[PET-OMat-S (machine-learned potential)] GaAl5N6 [No. 156], neutral antisite aluminum on the gallium sublattice (Al_Ga), 48-atom cell, chemical potentials of the pure elements: defect formation energy = -1.92 eV
[r2SCAN meta-GGA] Pb6SnSe7 [No. 139], neutral selenium monovacancy (V_Se) (site 2 of 4), 28-atom cell, chemical potentials of the pure elements (remark: doubtful: it includes the strain energy of another functional's geometry): defect formation energy = 2.22 eV
[DFT-LDA] YNiAl [No. 189], neutral antisite aluminum on the nickel sublattice (Al_Ni) (9-fold site), 27-atom cell, chemical potentials of the pure elements (remark: doubtful: it includes the strain energy of another functional's geometry): defect formation energy = 0.06 eV
[r2SCAN+D3(BJ)-ATM] Al3GaO6 [Cm], neutral Al vacancy (site 2 of 3), 30-atom cell, from the pure elements (remark: doubtful: it includes the strain energy of another functional's geometry): defect formation energy = 12.84 eV
[DFT-LDA] SiGe [Cm], neutral H interstitial, 32-atom cell, Ge-rich (remark: doubtful: it includes the strain energy of another functional's geometry): defect formation energy = 1.29 eV
[RPBE] Mg3ZnIn2 [No. 189], neutral boron interstitial (B_i), 36-atom cell, chemical potentials of the pure elements (remark: doubtful: it includes the strain energy of another functional's geometry): defect formation energy = 1.83 eV
[DFT-LDA] Mo2SeTe3 [No. 156], neutral selenium monovacancy (V_Se), 24-atom cell, chemical potentials of the pure elements (remark: doubtful: it includes the strain energy of another functional's geometry): defect formation energy = 3.69 eV
[PET-MAD-S 1.6+D3(BJ) (machine-learned potential)] Y2ScInN4 [No. 160], neutral indium interstitial (In_i), 32-atom cell, chemical potentials of the pure elements: defect formation energy = 9.19 eV
[PBE+D3(BJ)] WSeTe [No. 187], neutral antisite selenium on the tellurium sublattice (Se_Te), 24-atom cell, chemical potentials of the pure elements: defect formation energy = -0.79 eV
[DFT (PBE)] ZrNbO4 [No. 115], neutral niobium monovacancy (V_Nb), 24-atom cell, chemical potentials of the pure elements: defect formation energy = 2.30 eV
[DFT (PBEsol)] CuGa5Se8 [No. 111], neutral antisite copper on the gallium sublattice (Cu_Ga) (site 2 of 2), 28-atom cell, chemical potentials of the pure elements: defect formation energy = 1.32 eV
[SevenNet-0 (machine-learned potential)] SiC [Imm2], neutral Si vacancy, under -3% of biaxial strain in the (110) plane, 32-atom cell, C-rich: defect formation energy = 7.36 eV
[optB88-vdW] W2S3Se [R3m], neutral W vacancy (next to 3 S and 3 Se), 24-atom cell, from the pure elements (remark: doubtful: it includes the strain energy of another functional's geometry): defect formation energy = 4.71 eV
[PET-MAD-S 1.6 (machine-learned potential)] Si2GeSn [Pmm2], neutral Ge vacancy, 32-atom cell, from the pure elements: defect formation energy = 2.32 eV
[r2SCAN meta-GGA] ZrTiSn2S8 [No. 12], neutral tin monovacancy (V_Sn), 24-atom cell, chemical potentials of the pure elements: defect formation energy = 2.69 eV
[MACE-MPA-0 (machine-learned potential)] B2 TiZn [Pm-3m], neutral Zn vacancy, 32-atom cell, Zn-rich: defect formation energy = 1.85 eV
[PET-MAD-S 1.6 (machine-learned potential)] IrCu4Al5 [No. 83], neutral aluminum monovacancy (V_Al) (8-fold site), 30-atom cell, chemical potentials of the pure elements: defect formation energy = 0.64 eV
[SCAN] SnGe7Si2 [No. 8], neutral tin monovacancy (V_Sn), 40-atom cell, chemical potentials of the pure elements (remark: doubtful: it includes the strain energy of another functional's geometry): defect formation energy = 2.01 eV
[MS2] InGa5As6 [No. 1], neutral gallium monovacancy (V_Ga) (site 4 of 5), 24-atom cell, chemical potentials of the pure elements (remark: doubtful: it includes the strain energy of another functional's geometry): defect formation energy = 3.34 eV
[r2SCAN meta-GGA] Cd2Zn4S3Te3 [No. 8], neutral cadmium monovacancy (V_Cd) (next to 2 S and 2 Te), 36-atom cell, chemical potentials of the pure elements: defect formation energy = 2.14 eV
[DFT (PBE)] MoSiC2 [No. 186], neutral copper interstitial (Cu_i), 32-atom cell, chemical potentials of the pure elements: defect formation energy = 1.32 eV
[MACE-MPA-0 (machine-learned potential)] Li3AgBe4P4 [I4mm], neutral P vacancy (site 2 of 3), 24-atom cell, from the pure elements: defect formation energy = 2.63 eV
[RPBE] NaPSe2 [No. 12], neutral antisite phosphorus on the selenium sublattice (P_Se) (4-fold site), 32-atom cell, chemical potentials of the pure elements (remark: doubtful: it includes the strain energy of another functional's geometry): defect formation energy = 0.87 eV
[MACE-MPA-0 (machine-learned potential)] In6PAs3Sb2 [Pmm2], neutral Sb vacancy (site 2 of 2), 24-atom cell, from the pure elements: defect formation energy = 1.60 eV